Computed values

| Formula | Symmetry | Case | Method | Remark | Result |
|---|---|---|---|---|---|
| Ge8Te7Se | R3m | - | r2SCAN+rVV10 and r2SCAN | signs depend on the cell's orientation | piezoelectric strain coefficient (d15) -131 pC/N; piezoelectric strain coefficient (d22) 45.3 pC/N; piezoelectric strain coefficient (d31) 12.9 pC/N; piezoelectric strain coefficient (d33) -60.1 pC/N |
| AgInS₂ | No. 33 | - | r²SCAN | - | isochoric specific heat at 298 K 0.322 J/(g K) |
| Si2Se | Cmcm | - | r2SCAN + SOC | The undoped crystal's own electrons and holes change the coefficient by 10 μV/K or more up to 10¹⁹ per cm³ at 300 K, up to 10²⁰ at 600 K and up to 10²⁰ at 900 K, and the second set's often at heavier doping and lower temperature too. Those values, of which some even have their sign reversed, hang on the gap, and on giving electrons and holes the same relaxation time. r2SCAN usually makes a gap too narrow. HSE06 gives these bands a gap of 0.50 eV | undoped conductivity over relaxation time (c, 300 K) 0.23 ×10¹⁸ per Ω m s; undoped conductivity over relaxation time (c, 600 K) 1.1 ×10¹⁸ per Ω m s; undoped conductivity over relaxation time (c, 900 K) 2.1 ×10¹⁸ per Ω m s |
| YCl₄ | No. 12 | - | r2SCAN+rVV10 | - | vibrational free energy (50 K) 27 meV/atom; vibrational free energy (100 K) 20 meV/atom; vibrational free energy (200 K) -6 meV/atom; vibrational free energy (298 K) -43 meV/atom; vibrational free energy (600 K) -199 meV/atom; vibrational free energy (1000 K) -465 meV/atom |
| LaPS | No. 62 | free carriers (electrons) | r2SCAN + SOC | The undoped crystal's own electrons and holes change the coefficient by 10 μV/K or more up to 10¹⁸ per cm³ at 600 K and up to 10¹⁹ at 900 K, and the second set's often at heavier doping and lower temperature too. Those values hang on the gap, and on giving electrons and holes the same relaxation time. r2SCAN usually makes a gap too narrow. HSE06 gives these bands a gap of 0.73 eV | highest power factor over relaxation time (300 K) 5.1 ×10¹⁰ W/(m K² s); highest power factor over relaxation time (600 K) 15 ×10¹⁰ W/(m K² s); highest power factor over relaxation time (900 K) 27 ×10¹⁰ W/(m K² s) |
| TlLuSe₂ | No. 166 | - | r2SCAN+rVV10 | - | nearest neighbours (Lu–Se) 2.81 Å; nearest neighbours (Tl–Se) 3.28 Å |
| tetragonal PdF₂ | - | - | r²SCAN | without LO-TO splitting | highest zone-center phonon 432 cm-1 |
| Na₃AlAs₂ | No. 72 | - | r2SCAN + SOC | - | undoped carriers of each sign (900 K) 9.8e+15 per cm³ |